At the HSE06 level, substitutional copper (Cu_{Ge}) in diamond-cubic Ge in Fd3̄m (at the measured lattice, charge 0, spin 1/2, about Cs symmetry, nucleus: Ge with 4 Ge at 2.45 to 2.46 Å, 6.17 Å from the atom with the most spin, mean of 2 alike) (remark: probably depends on the cell's size; sensitive to the k-mesh; rough, as it's sensitive to the k-mesh; the isotropic part lacks core polarization) shows an isotropic ⁷³Ge hyperfine constant of -3.31 MHz and a ⁷³Ge dipolar hyperfine constant T (A∥ = a_iso + 2T) of -2.08 MHz.